First-principles data

Task: estimate the r2SCAN meta-GGA result for rhombohedral Ti4GeSe8 (R-3m).
Answer: E_f -1.12 eV per atom

Task: estimate the r²SCAN+U result for Sr2FeSnO6 (P4/mmm).
Answer: magnetic moment at the Fe site 3.47 Bohr magnetons

Q: What does r2SCAN meta-GGA give for trigonal barium aluminosilicate (P-3m1)?
A: The energy above hull (E_hull) is 19 meV/atom, the cohesive energy is 6.43 eV per atom and the D_calc is 3.23 g cm⁻³.
In experiments on BaAl2Si2O8 (celsian, C2/c), the density is 3.4 g/cm³ (from cell volume).

Task: estimate the r2SCAN meta-GGA result for W3Mo9Ge4 (Pm).
Answer: N(EF) including spin-orbit coupling 0.46 per eV per atom

Q: What does r²SCAN+U+rVV10 shifted to the HSE06 gap give for monoclinic Tl2MnI2Br2 (C2/m)?
A: The long-wavelength refractive index is 2.22, the electronic dielectric constant is 4.94, the n(589 nm) is 2.34, the long-wavelength Δn is 0.064, the 589 nm birefringence is 0.080 and the Abbe value is 14.

Task: estimate the r2SCAN meta-GGA result for monoclinic La2Fe2Ga2C (C2/m).
Answer: closest Fe–C contact distance 1.82 Å, closest Fe–Ga contact distance 2.46 Å and closest La–C contact distance 2.77 Å

Task: estimate the r²SCAN+rVV10 shifted to the HSE06 gap result for C10H10V (P21/c).
Answer: optical absorption edge at 1 μm⁻¹ (direct transitions only) 3.91 eV, calculated absorption onset relative to the band gap 0.11 eV, optical absorption edge at 10 μm⁻¹ (direct transitions only) 5.65 eV, linear absorption coefficient (direct transitions, 589 nm) 0.00 per μm and photovoltaic efficiency limit of a 0.5 μm film from direct optical transitions 0.1 %

Q: What does r2SCAN meta-GGA give for cubic SrLaAgGe (F-43m)?
A: The Sr 4d contribution to N(EF) in states per eV per Sr atom is 0.13, the La 5d contribution to N(EF) in states per eV per La atom is 0.26, the La 4f contribution to N(EF) in states per eV per La atom is 0.070, the Ag 4d contribution to N(EF) in states per eV per Ag atom is 0.011, the Ge 4s contribution to N(EF) in states per eV per Ge atom is 0.030 and the Ge 4p contribution to N(EF) in states per eV per Ge atom is 0.12.

Q: What does r²SCAN+rVV10 shifted to the HSE06 gap give for monoclinic CeSe2Br2 (C2/m)?
A: The refractive index along the b axis at 589 nm is 2.69, the n(589 nm) for E ⊥ bc is 2.84 and the index of refraction along c at a wavelength of 589 nm is 2.84.

Q: What does r2SCAN meta-GGA give for Dy2Rh3Ge5 (Ibam)?
A: The small-sphere absorption in water over the 400–700 nm range is 14 μm²/μm³ and the small-sphere absorption in water over the 700–1350 nm range is 6.9 μm²/μm³.

Task: estimate the r²SCAN+rVV10 shifted to the HSE06 gap result for monoclinic RbCaCdCl5 (C2/c).
Answer: refractive index n at 10° from [100] (λ = 589 nm) 1.65, refractive index along the b axis at 589 nm 1.66 and refractive index n for 589 nm light polarised almost normal to the a–b plane 1.68

Task: estimate the r²SCAN shifted to the HSE06 gap result for Y2ZnTiO6 (R3).
Answer: long-wavelength refractive index 2.05, electronic dielectric constant 4.21, n(589 nm) 2.10, long-wavelength Δn 0.063, 589 nm birefringence 0.067 and Abbe value 34

Q: What does r²SCAN shifted to the HSE06 gap give for CsAsP2O8 (P-3)?
A: The long-wavelength refractive index is 1.64, the electronic dielectric constant is 2.69, the n(589 nm) is 1.66, the long-wavelength Δn is 0.039, the 589 nm birefringence is 0.044 and the Abbe value is 56.

Q: What does r²SCAN+rVV10 give for triclinic C12H11I2N2ORh (P-1)?
A: The occupation n_2p per C atom is 2.7, the centroid of the occupied C 2p PDOS (E_VBM = 0) is -5.33 eV, the occupation n_2p per O atom is 4.4, the centroid of the occupied O 2p PDOS (E_VBM = 0) is -6.89 eV, the occupation n_5p per I atom is 5.5 and the centroid of the occupied I 5p PDOS (E_VBM = 0) is -0.86 eV.

Q: What does r²SCAN+U give for CoP2O7 (P21)?
A: The average net Bader charge per Co atom is 1.91 e, the average net Bader charge per P atom is 3.89 e and the average net Bader charge per O atom is -1.38 e.

Q: What does r2SCAN meta-GGA give for Ba3Sr2Ca3 (Immm)?
A: The magnetic moment per atom is 0.04 μB per atom.

Task: estimate the r²SCAN+U result for trigonal CuNiGaF6 (P-31c).
Answer: average volume of copper atoms by Bader partitioning 12.7 Å3, average volume of nickel atoms by Bader partitioning 9.0 Å3, average volume of gallium atoms by Bader partitioning 6.6 Å3 and average volume of fluorine atoms by Bader partitioning 13.0 Å3

Task: estimate the r²SCAN+U+rVV10 shifted to the HSE06 gap result for triclinic K2MnInCl6 (P-1).
Answer: calculated absorption onset relative to the band gap 0.39 eV, optical absorption edge at 10 μm⁻¹ (direct transitions only) 4.29 eV, linear absorption coefficient (direct transitions, 589 nm) 0.00 per μm and photovoltaic efficiency limit of a 0.5 μm film from direct optical transitions 7.1 %

Task: estimate the r2SCAN meta-GGA result for tetragonal CeAuN (P4/nmm).
Answer: energy above hull (E_hull) 4 meV/atom, cohesive energy 5.26 eV per atom, D_calc 10.25 g cm⁻³ and formation energy per atom including spin-orbit coupling -1.181 eV per atom

Q: What does r2SCAN meta-GGA give for Ca3Mg2Al7 (R-3m)?
A: The plasma energy ħω_p is 4.84 eV, the root mean square (RMS) electron velocity on the Fermi surface is 7.27 ×10⁵ m/s, the ρ0λ product is 15.9 ×10⁻¹⁶ Ω m², the ħω_p,min is 4.13 eV, the maximum plasma frequency is 5.16 eV and the ρ0λ along the best axis is 14.0 ×10⁻¹⁶ Ω m².

Q: What does r2SCAN meta-GGA give for rhombohedral Gd3BiRu4O14 (R-3m)?
A: The energy above hull (E_hull) is 3 meV/atom, the cohesive energy is 5.71 eV per atom, the D_calc is 8.05 g cm⁻³ and the formation energy per atom including spin-orbit coupling is -2.080 eV per atom.

Q: What does r²SCAN shifted to the HSE06 gap give for Yb(BH4)2 (P42/m)?
A: The index of refraction at 589 nm for light polarized perpendicular to the c-axis is 1.83 and the index of refraction along c at a wavelength of 589 nm is 1.87.

Task: estimate the r2SCAN meta-GGA result for tetragonal La2NiRh3Sn4 (P-4m2).
Answer: small-sphere absorption in water over the 400–700 nm range 24 μm²/μm³ and small-sphere absorption in water over the 700–1350 nm range 7.8 μm²/μm³

Q: What does r2SCAN meta-GGA give for tetragonal NbRh6Sn (P4/mmm)?
A: The N(EF) including spin-orbit coupling is 0.55 per eV per atom.